Calculated properties

[PBEsol] Co [P6_3/mmc], (0001) cleavage with H occupying interstitial sites on the fracture plane, H areal density 6.37 nm⁻², i.e. 1 per 3 in-plane primitive cells, uncharged cell, interlayer spacing 1.98 Å at the cut: decohesion energy without relaxation at a separation of 2.2 Å beyond the equilibrium interplanar spacing = 4.256 J m-2, rigid separation energy in the large-separation limit = 4.502 J m-2
[r2SCAN] Al [Fm-3m], cleavage through a sheet of Os on Al sites in the (111) plane, 3.63 Os per nm² or 1 per 4 primitive cells of the plane, neutral cell, cut between atomic planes 2.30 Å apart: decohesion energy without relaxation at a separation of 0.25 Å beyond the equilibrium interplanar spacing = 0.192 J m-2, decohesion energy without relaxation at a separation of 0.45 Å beyond the equilibrium interplanar spacing = 0.515 J m-2, decohesion energy without relaxation at a separation of 0.51 Å beyond the equilibrium interplanar spacing = 0.620 J m-2, decohesion energy without relaxation at a separation of 0.65 Å beyond the equilibrium interplanar spacing = 0.863 J m-2, decohesion energy without relaxation at a separation of 0.9 Å beyond the equilibrium interplanar spacing = 1.244 J m-2, decohesion energy without relaxation at a separation of 1.4 Å beyond the equilibrium interplanar spacing = 1.744 J m-2
[r2SCAN] Cu [Fm-3m], (111) cleavage through a layer of substitutional Sc on Cu sites, Sc areal density 4.52 nm⁻², i.e. 1 per 4 in-plane primitive cells, uncharged cell, interlayer spacing 2.06 Å at the cut: decohesion energy without relaxation at a separation of 2.2 Å beyond the equilibrium interplanar spacing = 2.632 J m-2, rigid separation energy in the large-separation limit = 2.884 J m-2
[r2SCAN] Si [Fd-3m], cleavage through a sheet of Ga on Si sites in the (111) plane, 1.95 Ga per nm² or 1 per 4 primitive cells of the plane, neutral cell, cut between atomic planes 2.36 Å apart: decohesion energy without relaxation at a separation of 2.2 Å beyond the equilibrium interplanar spacing = 2.881 J m-2, rigid separation energy in the large-separation limit = 3.018 J m-2
[r2SCAN] Ru [Fm-3m], decohesion between adjacent (111) planes, split where the atomic layer spacing is 2.19 Å: decohesion energy without relaxation at a separation of 0.15 Å beyond the equilibrium interplanar spacing = 0.191 J m-2, decohesion energy without relaxation at a separation of 0.3 Å beyond the equilibrium interplanar spacing = 0.623 J m-2, decohesion energy without relaxation at a separation of 0.45 Å beyond the equilibrium interplanar spacing = 1.174 J m-2, decohesion energy without relaxation at a separation of 0.51 Å beyond the equilibrium interplanar spacing = 1.403 J m-2, decohesion energy without relaxation at a separation of 0.6 Å beyond the equilibrium interplanar spacing = 1.748 J m-2, decohesion energy without relaxation at a separation of 0.8 Å beyond the equilibrium interplanar spacing = 2.474 J m-2